Computed values

compound	space group	case	theory	remark	result
rhombohedral Hf3Zr2CN4	R3m, #160	-	optB88-vdW	-	DOS near EF (about ±0.4 eV) 0.286 states/eV per atom
NiAs-type TiSe	P63/mmc	Ru substituting for Ti, 1 in 18	r²SCAN	-	DOS near EF (about ±0.4 eV) 0.746 states/eV per atom
rhombohedral ordered ScSe0.5S0.5	R3m, #160	(11-20)-oriented surface, 5.5 Å thick film	r²SCAN	-	DOS near EF (about ±0.2 eV) 0.626 states/eV per atom
CdAl2SnO6	P-3m1	-	rev-vdW-DF2	-	calculated E_LUMO − E_HOMO 0.000 eV
monoclinic Li5AuO4	C2/m, #12	S_O defect, 1 in every 16 substituted	GGA-PBEsol	-	calculated largest spacing between adjacent energy levels near the Fermi level 1.895 eV; calculated E_LUMO − E_HOMO 1.895 eV
orthorhombic Zr4N	Cmce, #64	(1 1 0)-oriented surface, 11.1 Å thick film	LDA	doubtful: it includes the strain energy of another functional's geometry	surface formation energy 2.52 J m-2
trigonal Ta2NbB6	P-31m, #162	neutral V_Ta defect, 27-atom cell, μi = μi(pure element)	HSE06	doubtful: it includes the strain energy of another functional's geometry	E_form 1.09 eV
tetragonal TaNbIn	I4mm, #107	(1 0 0)-oriented surface, 6.9 Å thick film	GGA-PBEsol	-	DOS near EF (about ±0.2 eV) 1.216 states/eV per atom
orthorhombic In3N2P	Imm2, #44	(1 0 0)-oriented surface, 7.4 Å thick film	HISS	-	calculated Eg^dir 1.948 eV
rhombohedral Sc4Tl3InSe8	R-3m, #166	-	MACE-MPA-0 (machine-learned potential)	-	second-order elastic constant C44 24.67 GPa; highest Γ-point phonon frequency of the simulation cell 242.8 1/cm; energy of mixing ΔE_mix (reference states: ScInSe2 and ScTlSe2, both in space group R-3m) 2.007 meV per atom; ν (Hill average) 0.237; longitudinal sound speed in the polycrystalline material 3.422 km s⁻¹; transverse elastic wave velocity in the polycrystal 2.010 km s⁻¹
NbMoSe2Te2	P-6m2	Sb substituting for Nb, 1 in 4	GGA-PBEsol	doubtful: it includes the strain energy of another functional's geometry	energy of substitution 3.38 eV
Ir8Rh	I4/mmm	-	r²SCAN	-	average volume per atom 14.1 A^3/atom
rhombohedral Ir3Sn4	R-3m, #166	(10-11)-oriented surface, 7.1 Å thick film	PET-OMAD-S (machine-learned potential)	-	surface formation energy 1.03 J m-2
cubic Zr4Co7Ge6	Im-3m, #229	Al_Co defect (6-fold site), 1 in every 14 substituted	rMS-RPBEl	doubtful: it includes the strain energy of another functional's geometry	energy of substitution 1.80 eV
Y2NiAl4Si2	I4/mmm	-	PET-OMat-S (machine-learned potential)	-	lowest zone-centre optic mode frequency (negative when imaginary) 92.83 1/cm
cubic ordered CsCl0.75Br0.25	Pm-3m, #221	Se_Br defect, 1 in every 4 substituted	r²SCAN	doubtful	maximum spin magnetic moment on a single atom 0.839 μB
trigonal NaLiBe2P2	P-3m1, #164	(11-20)-oriented surface, 9.1 Å thick film	GGA-PBEsol	-	electron affinity χ 3.26 eV
rock-salt SnSe	Fm-3m	Hf substituting for Sn, 3.7% Hf	TPSSh	-	maximum spin magnetic moment on a single atom 0.000 μB
hexagonal ScTiNi	P-62m, #189	-	GGA-PBEsol	-	DOS near EF (about ±0.2 eV) 0.738 states/eV per atom; Hill-averaged shear modulus GH 30.74 GPa; aggregate Young's modulus Y (VRH) 84.78 GPa; second-order elastic constant C11 149.9 GPa; second-order elastic constant C12 124.1 GPa; second-order elastic constant C13 82.28 GPa
orthorhombic Fe2CoNi	Pmmm, #47	-	HISS	-	DOS near EF (about ±0.4 eV) 0.287 states/eV per atom; spin polarisation near the Fermi level -32.35 %; maximum spin magnetic moment on a single atom 3.303 μB
tetragonal CaLa4Ag5	P4/mmm, #123	(1 1 0)-oriented surface, 10.5 Å thick film	HISS	-	calculated energy gap 0.00 eV
cubic Pu3Ga	-	(1 1 1)-oriented surface, 10.3 Å thick film	GGA-PBEsol	not the ground state	DOS near EF (about ±0.2 eV) 3.752 states/eV per atom; spin polarisation near the Fermi level 73.27 %
tetragonal ordered In0.5Ga0.5Te	I4/mcm, #140	(1 0 1)-oriented surface, 13.0 Å thick film	HISS	doubtful: it includes the strain energy of another functional's geometry	surface formation energy 0.34 J m-2
In8P3As4Sb	R3m	neutral In vacancy (site 8 of 8), 48-atom cell	r²SCAN	doubtful: the moment doesn't fit the electron count, so bands are partly filled on this k-mesh	total spin magnetic moment of the cell 1.962 μB; maximum spin magnetic moment on a single atom 0.518 μB
hexagonal Zr3Ti3GeSi2	P-62m, #189	(10-10)-oriented surface, 12.2 Å thick film	r²SCAN	-	surface formation energy 2.45 J m-2
trigonal KLiHgF6	P312, #149	(11-20)-oriented surface, 5.4 Å thick film	vdW-DF-cx	-	ionization potential (IP) 8.06 eV
tetragonal LaPdGeP	P4/nmm, #129	-	BLYP	-	DOS near EF (about ±0.4 eV) 0.496 states/eV per atom
PdAgF4	P21/c	-	SevenNet-l3i5 (machine-learned potential)	without LO-TO splitting	maximum zone-center phonon frequency (no LO-TO splitting) 439 1/cm
monoclinic Ni3Ag7Cu2Sn4	Pm, #6	Au_Cu defect (next to 4 Ag, 4 Ni and 4 Sn), 1 in every 4 substituted	SOGGA11	-	DOS near EF (about ±0.4 eV) 0.443 states/eV per atom
cubic Nb3Rh	Pm-3n, #223	Mo_Rh defect, 1 in every 8 substituted	GGA-PBEsol	-	DOS near EF (about ±0.4 eV) 0.886 states/eV per atom
tetragonal CsNaSe	P4/nmm, #129	neutral Se_i defect, 24-atom cell, μi = μi(pure element)	GGA-PBEsol	-	E_form 0.66 eV
monoclinic AgCu9	C2/m, #12	-	EAM (force field)	without LO-TO splitting	maximum zone-center phonon frequency (no LO-TO splitting) 248 1/cm